Simulation summary

At the PBEsol ΔSCF on r2SCAN+rVV10 geometries level, a C atom (in C3H9Si; bonded to 3 H and Si; one of 3 alike) of the adsorbed product of the step SiMe3(NMe2) → SiMe3* + NMe2* on bare TiN(100) (coverage 0.86 per nm²) (remark: its lab check passed, but had no case like this; the product may have lower forms; the hole is probably overscreened in this small cell) shows a C 1s binding energy (referenced to the Fermi level, calibrated to one measured line) of 285.22 eV.
At the r2SCAN ΔSCF on r2SCAN+rVV10 geometries level, a C atom (in C4H10Ga; bonded to 2 H, C and Ga; one of 2 alike) of reacted GaEt3 (split into C4H10Ga (on O) and C2H5 (on Mo)) on Mo(110) surface with a 1/2 ML (2×1) oxygen overlayer in threefold sites (coverage 0.89 per nm²) (remark: its lab check passed, but had no case like this; other products may be lower) shows a C 1s binding energy (referenced to the Fermi level, calibrated to one measured line) of 284.00 eV.
According to HSE06 ΔSCF on r2SCAN+rVV10 geometries, a C atom (in C2H6NSi; bonded to 3 H and N) of the adsorbed product of the step O-SiH(NMe2)2* → O-SiH(NMeCH2)* + HNMe2 (earlier: SiH(NMe2)3 binds at O-H and loses NMe2 as HNMe2) on amorphous SiO2 with a surface OH density of 4.1 nm⁻² (coverage 0.69 per nm²) (remark: its lab check passed, but had no case like this; one small patch, and a learned potential made the glass; the surface is metastable, as it has a lower form; the product may have lower forms) has a C 1s binding energy (referenced to the vacuum level of the adsorbate-free surface, calibrated to one measured line) of 291.40 eV.
According to PBEsol ΔSCF on r2SCAN+rVV10 geometries, a C atom (bonded to 3 H and C) of intact adsorbed EtOH on clean Si-Co-Si trilayer-terminated CoSi2(111) (coverage 0.91 per nm²) (remark: its lab check passed, but had no case like this; the hole is probably overscreened in this small cell) has a C 1s binding energy (referenced to the Fermi level, calibrated to one measured line) of 285.53 eV.